Mg$_3$Si(BO$_3$)$_2$(CO$_3$)$_2$ (C2) | BSE on r²SCAN | linear dichroism in B K-edge XAS: 27.90 Mb